First-principles data

r2SCAN+rVV10 predicts that the reaction B-N + HBr → B-Br + H-N of one molecule with one B-N bond in a-SiBCN containing 8 at.% H (Si28B24N54C8H10 cell) (at one 1.43 Å bond picked as typical, with the attacked B bonded to 2 N and 1 C, and the leaving N to 2 B and 1 Si at angles of 107° and 120° to the bond, in the product) (remark: the glass is a bond-switching model; other bonds change too; the attacked bond doesn't fully break) has a B(attacked)–N(leaving) distance of 1.64 Å, an internuclear distance r between the attacked boron and the bromine of the attacking molecule of 2.21 Å, a separation of the migrating hydrogen from the molecule-derived bromine of 2.64 Å and a r(leaving N···transferred H) of 1.02 Å.